Computed values

Within EAM (force field), the (11-20) surface of MgTi5 (P-6m2) (4.4 Å film) is found to have a surface energy σ of 1.35 J m⁻².
A (110)-oriented surface of HfTi3Cu2 (P4mm, No. 99) (thickness t = 8.4 Å) was studied in MACE-MPA-0 (machine-learned potential), where its surface energy σ equals 1.71 J m⁻².
Within MACE-MPA-0 (machine-learned potential), the (101) surface of LaRu2Sb2 (I4/mmm) (4.1 Å film) is found to have a surface energy σ of 1.10 J m⁻².
Within hybrid DFT (HSE06), a (110)-oriented surface of V4MoIr5 (P4/mmm, No. 123) (thickness t = 7.7 Å) (remark: doubtful: it includes the strain energy of another functional's geometry) is found to have a surface energy σ of 3.37 J m⁻².
A (100)-oriented surface of BaCoAuP (P4/nmm, No. 129) (thickness t = 7.6 Å) was studied in DFT (LDA) (remark: doubtful: it includes the strain energy of another functional's geometry), where its surface energy σ equals 1.07 J m⁻².
Within revTPSS, a (001)-oriented surface of GeSiO4 (P-42_1m, No. 113) (thickness t = 16.8 Å) (remark: doubtful: it includes the strain energy of another functional's geometry) is found to have a surface energy σ of 2.58 J m⁻².
A (010)-oriented surface of HfCoSi3 (Cmmm, No. 65) (thickness t = 10.2 Å) was studied in DFT (PBEsol), where its surface energy σ equals 2.25 J m⁻².
A (101)-oriented surface of Hf4CuP (P4/mcc, No. 124) (thickness t = 4.0 Å) was studied in DFT (PBEsol), where its surface energy σ equals 1.97 J m⁻².
Within DFT (LDA), a (101)-oriented surface of RhPdBi4 (P4/mmm, No. 123) (thickness t = 7.7 Å) (remark: doubtful: it includes the strain energy of another functional's geometry) is found to have a surface energy σ of 0.77 J m⁻².
Within SevenNet-0 (machine-learned potential), a (101)-oriented surface of Rh2Co3 (I4/mmm, No. 139) (thickness t = 10.3 Å) is found to have a surface energy σ of 2.17 J m⁻².
A (100)-oriented surface of YIrSi3 (I4mm, No. 107) (thickness t = 4.2 Å) was studied in PET-MAD-S 1.6 (machine-learned potential), where its surface energy σ equals 1.41 J m⁻².
Within PET-OMat-S (machine-learned potential), a (10-10)-oriented surface of MgCu3Zn2 (P6_3/mmc, No. 194) (thickness t = 7.2 Å) is found to have a surface energy σ of 1.31 J m⁻².
The (10-10) surface of Cs5CuBi2 (R-3m) (5.6 Å film) was studied in optB88-vdW (remark: doubtful: it includes the strain energy of another functional's geometry), where its surface energy σ equals 0.27 J m⁻².
A (110)-oriented surface of IrRhIn2 (Fm-3m, No. 225) (thickness t = 4.5 Å) was studied in DFT (PBEsol), where its surface energy σ equals 1.45 J m⁻².
A (100)-oriented surface of BaNi2Ga2 (I4/mmm, No. 139) (thickness t = 8.3 Å) was studied in r2SCAN+rVV10, where its surface energy σ equals 1.06 J m⁻².
A (100)-oriented surface of MnFe3PtNi3 (Imm2, No. 44) (thickness t = 8.9 Å) was studied in DFT (r2SCAN), where its surface energy σ equals 2.24 J m⁻².
A (110)-oriented surface of V4Pt5Au (P4/mmm, No. 123) (thickness t = 3.8 Å) was studied in r2SCAN+SOC (remark: doubtful: it includes the strain energy of another functional's geometry), where its surface energy σ equals 2.41 J m⁻².
A (100)-oriented surface of CoPt2Cu (I4/mmm, No. 139) (thickness t = 3.8 Å) was studied in EAM (force field), where its surface energy σ equals 2.59 J m⁻².
A (001)-oriented surface of Sc2Zr2N3 (C2/m, No. 12) (thickness t = 5.4 Å) was studied in DFT (r2SCAN), where its surface energy σ equals 2.11 J m⁻².
The (110) surface of Pd5Au4Bi (P4/mmm) (9.5 Å film) was studied in DFT (PBEsol), where its surface energy σ equals 1.07 J m⁻².
Within r2SCAN+SOC, the (100) surface of BaAg2GaGe (P4/nmm) (9.1 Å film) (remark: doubtful: it includes the strain energy of another functional's geometry) is found to have a surface energy σ of 0.81 J m⁻².
Within DFT (LDA), a (110)-oriented surface of ScNbRuRh (F-43m, No. 216) (thickness t = 11.2 Å) (remark: doubtful: it includes the strain energy of another functional's geometry) is found to have a surface energy σ of 2.19 J m⁻².
Within hybrid DFT (HSE06), a (010)-oriented surface of TaRh6Pt5 (Cmmm, No. 65) (thickness t = 5.8 Å) (remark: doubtful: it includes the strain energy of another functional's geometry) is found to have a surface energy σ of 2.19 J m⁻².
Within DFT (r2SCAN), a (11-20)-oriented surface of Sn3Ge4C (P3m1, No. 156) (thickness t = 4.0 Å) is found to have a surface energy σ of 0.63 J m⁻².
Within DFT (PBEsol), a (110)-oriented surface of RuPdGa2 (P4/mmm, No. 123) (thickness t = 6.5 Å) is found to have a surface energy σ of 1.53 J m⁻².
Within PET-OMat-S (machine-learned potential), the (110) surface of La2Ni2Ga (Cmmm) (11.3 Å film) is found to have a surface energy σ of 0.95 J m⁻².
A (101)-oriented surface of HfZr2Zn3 (P4/mmm, No. 123) (thickness t = 12.4 Å) was studied in vdW-DF-C09 (remark: doubtful: it includes the strain energy of another functional's geometry), where its surface energy σ equals 2.40 J m⁻².
Within hybrid DFT (HSE06), a (10-10)-oriented surface of Ti3Cu4Ge2 (P-62m, No. 189) (thickness t = 5.3 Å) (remark: doubtful: it includes the strain energy of another functional's geometry) is found to have a surface energy σ of 2.13 J m⁻².
Within DFT (r2SCAN), a (10-10)-oriented surface of PtCu2 (P-3m1, No. 164) (thickness t = 6.9 Å) is found to have a surface energy σ of 1.89 J m⁻².
The (100) surface of V3Cu (Cmmm) (9.2 Å film) was studied in DFT (PBEsol), where its surface energy σ equals 2.72 J m⁻².
A (001)-oriented surface of Fe6CoPd5 (Immm, No. 71) (thickness t = 11.2 Å) was studied in DFT (r2SCAN), where its surface energy σ equals 1.84 J m⁻².
Within HISS, a (11-20)-oriented surface of YSc2Pd4Zn (R-3m, No. 166) (thickness t = 4.6 Å) (remark: doubtful: it includes the strain energy of another functional's geometry) is found to have a surface energy σ of 1.15 J m⁻².